SrPbO2 in P2_1/m, No. 11 by r²SCAN+rVV10 → shear modulus 19 GPa, Young's modulus 48 GPa
wurtzite-stannite Ag2HgSnS4 by HSE06+D3 → volume 23.8 Å³ per atom
PbBiFeTiO6 in R3, No. 146 by r²SCAN+U → bulk modulus 105 GPa
Gd5Ru2O12 in C2/m, No. 12 by r2SCAN → bulk modulus 162 GPa
Tl4TiSnO6 in P2_1/m, No. 11 by r²SCAN+U → energy of formation -1.65 eV per atom
GeSiO4 in Cmmm, No. 65, (331) face by r2SCAN → surface energy 1.49 J/m²
rhombohedral Pb2ScNbO6 in R3, No. 146 by r²SCAN with independent particles and HSE06's gap, at 589 nm → birefringence at 589 nm, if that lies below the direct gap 0.047, refractive index at 589 nm, if that lies below the direct gap 2.46
Cu4Cd2Zn in R-3, No. 148 by r2SCAN → volume 14.3 Å³ per atom
MoO3 in Pmc2_1, No. 26, wavelength: 193 by HSE06 with independent particles, at long wavelengths → long-wave refractive index by independent particles on HSE06's bands 2.27, long-wave birefringence by independent particles on HSE06's bands 0.219 [expt.: MoO3 (Pnma): refractive index = 2.3]
chalcopyrite AgInSe2 in I-42d, No. 122, gap: HSE06, wavelength: 1550, thickness: 500 by r²SCAN+rVV10 with independent particles and HSE06's gap → spread of the onset of absorption between polarisations 0.17 eV, absorption coefficient at 1550 nm 0.00 per μm, limiting solar efficiency of a film 500 nm thick 28.2 %, electronic permittivity by independent particles 7.62 [expt.: electronic permittivity = 7.2 (chalcopyrite)]
Ti3W2O12 in Pbcn, No. 60 by r2SCAN → volume 16.4 Å³ per atom
rocksalt TmS by r2SCAN → density 8.46 g/cm³, states at Fermi level 0.41 per eV per atom